{"compound": "clean Ir(111)", "system": "surface Ir atom (bonded to 9 Ir, and to O of the adsorbate; 0.1 Å above the adsorbate-free surface's top heavy atom) beside intact adsorbed MoO2Cl2, areal coverage of 0.98 per square nanometer", "method": "r²SCAN on r²SCAN+rVV10 geometries", "remark": "partly dissociated, with a bond stretched by over 18%; at best metastable, as a reacted form is lower", "Bader charge on Ir in the ground state [e]": 0.18, "Ir Bader charge (core-hole state, incl. hole charge) [e]": 0.02}